Calculated properties

compound	space group	system	method	result
Lu1 Mn1 Rh2	Pmmm	-	MS0	electronic DOS in a window of about ±0.4 eV centered on the Fermi energy 0.476 states/eV per atom; maximum local spin moment 4.056 μ_B
Au6 In1 O8	Fm-3m	-	rSCAN	electronic DOS in a window of about ±0.4 eV centered on the Fermi energy 0.414 states/eV per atom
NbSi5C6	P-4m2	-	r2SCAN meta-GGA	electronic DOS in a window of about ±0.4 eV centered on the Fermi energy 0.244 states/eV per atom; GH 128.0 GPa; E_VRH 320.9 GPa; elastic constant C11 459.9 GPa; elastic constant C12 34.79 GPa; elastic constant C13 147.6 GPa
Pd5 Pt3 W4	C2	-	r2SCAN meta-GGA	electronic DOS in a window of about ±0.4 eV centered on the Fermi energy 0.513 states/eV per atom
Co2 Fe4 Ti7	C2/m	external pressure of 12 GPa	BEEF-vdW	electronic DOS in a window of about ±0.4 eV centered on the Fermi energy 1.162 states/eV per atom; spin polarisation in the vicinity of the Fermi level -9.99 %; maximum local spin moment 0.711 μ_B
Al1 Bi2 In1 N4 Sc8	Imm2	-	SOGGA	electronic DOS in a window of about ±0.4 eV centered on the Fermi energy 0.491 states/eV per atom
As1 Sb2 Se1 Y4	Imma	Imma configuration, 46% heteroatomic pairs	HSE06 hybrid DFT	electronic DOS in a window of about ±0.4 eV centered on the Fermi energy 0.227 states/eV per atom
ordered PtSe1.8Te0.2	Cm	uniaxial strain ε = -1.2% along [001]	rev-vdW-DF2	electronic DOS in a window of about ±0.4 eV centered on the Fermi energy 0.322 states/eV per atom; ΔE vs. the undeformed cell 0.694 meV atom⁻¹; uniaxial stress (tension positive) -0.860 GPa